DFT results

Calculations on barium hafnium sulfide (BaHfS3) (space group C2/m, no. 12) with PET-OMAD-S (machine-learned potential) (remark: without LO-TO splitting) yield a highest zone-center phonon frequency of 359 cm⁻¹.

With DFT (r2SCAN), we obtain for MgHg2SeTe2 (space group P3m1, no. 156) a formation energy of -0.49 eV per atom.

With hybrid DFT (HSE06), we obtain for Fr2CdH4 (space group I4/mmm, no. 139) (+3.6% shear strain between [001] and [110]) (remark: without LO-TO splitting) a highest zone-center phonon frequency of 1074 cm⁻¹.

With DFT-PBEsol, we obtain for TiV2Ga3 (space group Cmmm, no. 65) (+2.4% uniaxial strain along [010]) a volume of 14.1 Å³ per atom.

Calculations on Ge2ZrTiO8 (space group Imm2, no. 44) (on the lattice of Hf2ZrTiO8) with hybrid DFT (HSE06) yield a calculated smallest direct gap of 2.697 eV.

Calculations on As2SO6 (space group C2/c, no. 15) with DFT-PBEsol yield a mean electron effective mass of 1.75 electron masses.

Calculations on Bi2SO6 (space group C2/c, no. 15) with DFT-PBEsol (remark: without LO-TO splitting) yield a highest zone-center phonon frequency of 1096 cm⁻¹.

Calculations on cadmium gallate (CdGa2O4) (space group P-42m, no. 111) (-1.2% biaxial strain in the (001) plane) with DFT-PBEsol (remark: doubtful: two programs disagree under PBEsol) yield a birefringence (extraordinary less ordinary index) of -0.025.

Calculations on Ge2BiSbSe5 (space group Cm, no. 8) with DFT-PBEsol yield a volume of 25.8 Å³ per atom.

With DFT-PBEsol, we obtain for Li2SnGeSe2S2 (space group Fmm2, no. 42) a hole mass (harmonic mean over directions) of 0.373 m_e.

Calculations on TaPt (space group Pmma, no. 51) with mBEEF yield a density of states within about 0.4 eV of the Fermi level of 0.733 states/eV per atom.

With AM05, we obtain for Ta2Ti3CN4 (space group P3m1, no. 156) a calculated band gap of 0.00 eV.

With mBJ, we obtain for MgZn2S2Se (space group I-4m2, no. 119) a calculated band gap of 3.53 eV.

Calculations on barium hexafluorogermanate (BaGeF6) (space group Fm-3m, no. 225) (on the lattice of BaSnF6) with DFT-PBEsol yield a calculated smallest direct gap of 5.898 eV.

With hybrid DFT (HSE06), we obtain for ordered Ga0.5Al0.5As (space group P3m1, no. 156) (+1.5% biaxial strain in the (0001) plane) a calculated smallest direct gap of 1.385 eV.

Calculations on MnFe2Pt3 (space group P2/m, no. 10) (on the lattice of MnFe2Ni3) with TASK yield a density of states within about 0.2 eV of the Fermi level of 0.457 states/eV per atom, a spin polarisation near the Fermi level of -17.15 % and a largest spin moment on one atom of 3.518 μB.